DFT results

Cs2SrI4 (I4/mmm) by HSE => calculated least direct gap 4.10 eV
GeSiCl (P-3m1) by HSE => calculated least direct gap 1.86 eV
NaDyTi2O6 (Pmn21) by HSE (remark: 4f levels left out) => calculated least direct gap 4.14 eV
Cs<sub>2</sub>Ge<sub>3</sub>O<sub>7</sub> (P-42<sub>1</sub>m, No. 113) by HSE => calculated least direct gap 4.54 eV